Computed values

When the reaction HfH(cyclo[CCHCHCHCH])(NH)Cl* → HfH(cyclo[CCHCHCHCH])Cl* + NH* on Hf/N-terminated HfN(100) is calculated with rev-vdW-DF2 (remark: this method puts whole depositions too far uphill), the reaction energy for separately adsorbed reactants and products is 1.32 eV.
When the dissociation of adsorbed SiH$_3$Cl into adsorbed SiH$_3$ and adsorbed Cl on the Si-terminated (111) surface of NiSi$_2$ precovered with 9.5 Cl per nm² (slab area 1.15 × 10⁻¹⁴ cm² per cell) is calculated with RPBE//rev-vdW-DF2 (remark: not checked against measurements; the surface itself rearranges; the layer rearranges into a higher form than its reference, and a lower one may exist), the reaction energy for separately adsorbed reactants and products is 2.61 eV.
When MoCl$_4$(ads) → MoCl$_3$(ads) + Cl(ads) on Si-terminated Mo$_5$Si$_3$(110) is calculated with rev-vdW-DF2 (remark: this method puts whole depositions too far uphill; a bond is so stretched that an adsorbate may be little more than its pieces), the reaction energy for separately adsorbed reactants and products is -1.36 eV.
When the reaction CCHCHCHC* → CCHCHCC* + H* on Al/Ir-terminated IrAl(110) precovered with 15.6 Al per nm² (1.02 nm² cell) is calculated with optB88-vdW//rev-vdW-DF2 (remark: not checked against measurements; the surface itself rearranges), the reaction energy for separately adsorbed reactants and products is 0.71 eV.
When the reaction Al(C2H5)3Cl* + ZrCp2Cl* → Zr(C2H5)Cp2Cl* + Al(C2H5)2Cl* on Al-terminated D023-ZrAl3(110) is calculated with RPBE//rev-vdW-DF2 (remark: this method puts whole depositions too far uphill), the reaction energy for separately adsorbed reactants and products is 0.09 eV.
When the reaction W(CO)5* → W(CO)4* + CO* (further dissociation; following W(CO)6 → W(CO)5* + CO*; the grafted W is bonded to three Co of the surface) on unpassivated Co(0001) surface (slab model with a 0.84 nm² lateral cell) is calculated with r2SCAN+rVV10 (remark: not checked against measurements; the initial surface has a lower form), the ΔE$_{rxn}$ is 0.09 eV and the ΔE to the best-site product found is -0.15 eV.
When SiH$_3$CH$_3$* dissociation to SiH$_2$CH$_3$* + H* on the (110) face of Si-terminated Mo$_3$Si carrying 3.7 N(CH$_3$)$_2$ per nm² (slab area 1.35 × 10⁻¹⁴ cm² per cell) is calculated with r2SCAN+rVV10//rev-vdW-DF2 (remark: not checked against measurements; the layer rearranges into a higher form than its reference, and a lower one may exist; the search may have missed a lower arrangement of the layer), the reaction energy for separately adsorbed reactants and products is -0.04 eV.
We ran optB88-vdW//rev-vdW-DF2 on the elementary step HCOOH* → CHOH* + O* on CO-covered Ir(211) with 9.1 preadsorbed CO per nm² (slab area 1.09 × 10⁻¹⁴ cm² per cell) (remark: not checked against measurements) and found that its reaction energy for separately adsorbed reactants and products is 1.06 eV.
We ran RPBE//r2SCAN+rVV10 on the etch step (*Ge)(*Si)Si(OH)2 + H2O(g) + H2O(g) → (*Ge)Si(OH)3 + *SiH + H2O(g) (H2O breaking the Si-Si back bond, with a second H2O as the proton's relay; once the site has reacted with 1 H2O) on dimerized Si$_{0.5}$Ge$_{0.5}$(100)-(2×1) with all dimer atoms singly capped by hydrogen (the Si whose 2.36 Å bond is severed, initially bonded to O (1.64, 1.65 Å), Si (2.36 Å) and Ge (2.41 Å), simulation cell of 1.22 nm²) (remark: not checked against measurements; one random arrangement of the alloy; other bonds change too) and found that its energy of the separated products relative to the separated reactants is -0.33 eV, its reaction energy from separated reactants to adsorbed products is -1.49 eV and its desorption energy E$_{des}$ of the volatile product is 1.16 eV.
We ran rev-vdW-DF2//r2SCAN+rVV10 on the etch step (*F)(*O)3ZnF → the surface without it + ZnF2(g) (ZnF2 leaving; once the site has reacted with 2 HF) on clean wurtzite ZnO(10-10) surface (simulation box with 1.34 nm² in-plane area) (remark: not checked against measurements) and found that its ΔE$_r$ (final state: separated products) is 3.02 eV and its desorption energy E$_{des}$ of the volatile product is 1.41 eV.
When the CH$_3$NC(CH$_3$)NCH$_2$* → CH$_3$NC(CH$_2$)NCH$_2$* + H* step on the (001) face of Al/Cu-terminated η2-CuAl, indexed with b < c < a is calculated with rev-vdW-DF2 (remark: not checked against measurements), the reaction energy for separately adsorbed reactants and products is 0.75 eV.
We ran optB88-vdW//rev-vdW-DF2 on the dissociation step MoP(PF$_3$)(ad) → MoP(ad) + PF$_3$(ad) on β-Mo$_2$N(001) with mixed Mo/N termination (remark: this method puts whole depositions too far uphill) and found that its reaction energy for separately adsorbed reactants and products is 0.38 eV.
When the reaction Si-O + H2 → Si-H + H-O of one molecule with one Si-O bond in amorphous-phase Al$_2$SiO$_5$ (for cleavage of one typical Si–O bond of length 1.64 Å, Si center bound to 4 O, departing O bound to 1 Si and 2 Al, angles at O of 128° and 132° to the bond) is calculated with r2SCAN on r2SCAN+rVV10 geometries (remark: the same calculation in r2SCAN+rVV10 missed its lab check on reaction energies; a learned potential made the glass; other bonds change too; the search is unsure in glasses with a metal), the reaction energy relative to the gas-phase molecule and the pristine glass (negative = exothermic) is 1.59 eV.
When the reaction SnCl3* + H* → SnCl2* + HCl(g) (elimination from an adsorbed fragment; the group's Cl leaves with the other site's H) at the two atoms of one dimer (Ge-SnCl3 and Ge-H) on otherwise hydrogen-terminated Ge(001) 2x1 surface (slab model with a 2.56 nm² lateral cell) is calculated with rev-vdW-DF2//r2SCAN+rVV10 (remark: not checked against measurements; the surface rearranged as it relaxed), the reaction energy to the separated products at the best site found is 0.89 eV.
We ran r2SCAN+rVV10 on the reaction O-AlBr2* + H2O → O-AlBr(OH)* + HBr (co-reactant's ligand exchange; following O-H* + AlBr3 → O-AlBr2* + HBr; the grafted Al is bonded to one O and two OH of the surface) on hydroxyl-terminated α-Al$_2$O$_3$(0001), 15.3 bridging OH per nm² (slab model with a 1.37 nm² lateral cell) (remark: not checked against measurements; other bonds change too) and found that its overall reaction energy, from separated reactants to separated products is 0.20 eV, its reaction energy from separated reactants to adsorbed products, before desorption is -0.52 eV and its desorption energy of the gas-phase product is 0.72 eV.
We ran optB88-vdW//rev-vdW-DF2 on the reaction H2* → 2 H* on Si-terminated TaSi2(10-12) precovered with 5.2 Cl per nm² (1.53 nm² cell) (remark: not checked against measurements) and found that its reaction energy for separately adsorbed reactants and products is -0.46 eV.
When the reaction Ti-O + CH3OH → Ti-OCH3 + H-O of one molecule with one Ti-O bond in amorphous-phase TiO$_2$ (lowest value found among bonds of this type) is calculated with rev-vdW-DF2 on r2SCAN+rVV10 geometries (remark: the same calculation in r2SCAN+rVV10 missed its lab check on reaction energies; a learned potential made the glass; the search is unsure in glasses with a metal; the attacked bond doesn't fully break; includes a lasting rearrangement of the glass), the reaction energy relative to the gas-phase molecule and the pristine glass (negative = exothermic) is 0.04 eV.
We ran r2SCAN+rVV10 on the reaction B-O + CH3OH → B-OCH3 + H-O of one molecule with one B-O bond in borophosphosilicate glass (Si$_{28}$B$_6$P$_4$O$_{75}$, B:P:Si = 3:2:14) (one bond selected for low product energy, r = 1.35 Å, CN(attacked B) = 3 O, CN(leaving O) = 1 B + 1 Si, angle at the leaving atom 155°) (remark: this method missed its lab check on reaction energies; the glass is a bond-switching model; other bonds change too) and found that its reaction energy relative to the gas-phase molecule and the pristine glass (negative = exothermic) is -0.95 eV.
When the reaction Al(N(CH3)2)(Cp)* → Al(N(CH3)2)* + (Cp)* on Al/Cu-terminated θ-CuAl2(101) is calculated with optB88-vdW//rev-vdW-DF2 (remark: this method puts whole depositions too far uphill), the reaction energy for separately adsorbed reactants and products is 0.29 eV.
When HCOOH(ads) → HCOO(ads) + H(ads) on Me-amd-precovered (3.1 nm⁻²) Ru(0001) (1.59 nm² cell, Me-amd: N,N'-dimethylacetamidinate) is calculated with rev-vdW-DF2 (remark: not checked against measurements), the reaction energy for separately adsorbed reactants and products is -1.12 eV.
We ran optB88-vdW//rev-vdW-DF2 on the reaction Rh(C2H4)2(Cp)* → Rh(C2H4)2* + (Cp)* on Rh(100) (remark: this method puts whole depositions too far uphill; an adsorbate's ring lies on the surface, and has nearly left its metal) and found that its reaction energy for separately adsorbed reactants and products is -1.31 eV.
When the reaction O-H* + O-SiI3* → (O)2SiI2* + HI (later ligand exchange; following O-H* + SiI4 → O-SiI3* + HI; the grafted Si is bonded to one O of the surface) on OH-covered a-SiO$_2$ with 4.1 OH nm⁻² (slab model with a 1.45 nm² lateral cell) is calculated with HSE06-D3(BJ)//r2SCAN+rVV10 (remark: not checked against measurements; one patch of a glass that a learned potential made), the reaction energy including product desorption is 0.58 eV, the pre-desorption reaction energy (to adsorbed products) is 0.13 eV and the desorption energy of the gas-phase product is 0.46 eV.
We ran PBE0-D3(BJ) on r2SCAN+rVV10 geometries on the reaction Si-O + CH3OH → Si-OCH3 + H-O of one molecule with one Si-O bond in porous organosilicate glass (SiCOH) with two methyl groups to three Si (modelled as Si27C18O45H54) (mean over 3 typical bonds) (remark: the same calculation in r2SCAN+rVV10 missed its lab check on reaction energies; the glass is a bond-switching model) and found that its reaction energy relative to the gas-phase molecule and the pristine glass (negative = exothermic) is 0.15 eV.
We ran optB88-vdW//rev-vdW-DF2 on the reaction Hdmap* → dmap* + H* on Al-terminated NiAl(100) (Hdmap: 1-dimethylamino-2-propanol, dmap: 1-dimethylamino-2-propoxide) (remark: not checked against measurements) and found that its reaction energy for separately adsorbed reactants and products is -1.72 eV.
We ran r2SCAN+rVV10//rev-vdW-DF2 on Al(CH$_3$CH(CH$_2$)CH$_3$)Cl$_2$* → Al(CH$_3$CH(CH$_2$)CH$_3$)Cl* + Cl* on the Al/Ru-terminated RuAl(110) surface (remark: this method puts whole depositions too far uphill; the slab's lower magnetic state isn't used) and found that its reaction energy for separately adsorbed reactants and products is 0.13 eV.
When the decomposition of surface-bound SiBr$_3$Cl to surface-bound SiBr$_3$ and Cl on Si-terminated ZrSi$_2$(021) (c < a < b) is calculated with optB88-vdW//rev-vdW-DF2 (remark: not checked against measurements), the reaction energy for separately adsorbed reactants and products is -1.66 eV.
When the reaction O-H* + O-Ti(OiPr)3* → (O)2Ti(OiPr)2* + iPrOH (later ligand exchange; following O-H* + Ti(OiPr)4 → O-Ti(OiPr)3* + iPrOH; the grafted Ti is bonded to two O of the surface) on hydroxylated monoclinic HfO2(-111), with 2.3 terminal OH and 2.3 bridging OH per nm² (1.31 nm² cell) is calculated with r2SCAN+rVV10 (remark: not checked against measurements), the reaction energy including product desorption is 2.89 eV, the reaction energy to the separated products at the best site found is 2.55 eV, the pre-desorption reaction energy (to adsorbed products) is 1.41 eV and the desorption energy of the gas-phase product is 1.48 eV.
We ran r2SCAN+rVV10//rev-vdW-DF2 on Si$_2$H$_6$* → 2 SiH$_3$* on Si-terminated tetragonal MoSi$_2$(112) with 19.4 Mo/nm² preadsorbed (slab area 1.24 × 10⁻¹⁴ cm² per cell) (remark: not checked against measurements; the surface itself rearranges; the layer rearranges into a lower form than its reference; an adsorbed state may be short-lived; it may split as it lands) and found that its reaction energy for separately adsorbed reactants and products is -2.57 eV.
When the step from cyclo[CCHCH$_2$CHCCHCH$_2$CH]* and O* (initial state) to cyclo[CCCH$_2$CHCCHCH$_2$CH]* and OH* (final state) on the Pt(111) facet is calculated with r2SCAN+rVV10//rev-vdW-DF2 (remark: not checked against measurements), the reaction energy for separately adsorbed reactants and products is 0.20 eV.
We ran r2SCAN+rVV10//rev-vdW-DF2 on the reaction Ni(tmeda)(C2H4)Cl* → Ni(tmeda)Cl* + C2H4* on Al-terminated Ni2Al3(10-11) (tmeda: tetramethylethylenediamine) (remark: this method puts whole depositions too far uphill) and found that its reaction energy for separately adsorbed reactants and products is -2.22 eV.
We ran HSE06-D3(BJ)//r2SCAN+rVV10 on the reaction N2(g) → N2* (addition to dangling bonds; one N atom bonds to each site) at two top atoms that face each other across a trough (bare Si and bare C) on otherwise H-covered 4H-SiC(11-20) (slab model with a 1.07 nm² lateral cell) (remark: not checked against measurements) and found that its reaction energy from separated reactants to product is -0.62 eV.
When the reaction B-C + HBr → B-Br + H-C of one molecule with one B-C bond in Si$_{28}$B$_{24}$N$_{54}$C$_8$H$_{10}$ model of amorphous SiBCN with 8 at.% hydrogen (for a single 1.63 Å bond selected for its low transition-state energy, attacked B coordinated by 2 N and 1 C, leaving C by 3 B and 1 Si at 99°, 117° and 120° to that bond) is calculated with r2SCAN on r2SCAN+rVV10 geometries (remark: the same calculation in r2SCAN+rVV10 missed its lab check on reaction energies; the glass is a bond-switching model; this glass's gap and easiest reactions may be those of defects; the molecule splits at another bond first), the reaction energy relative to the gas-phase molecule and the pristine glass (negative = exothermic) is 1.39 eV.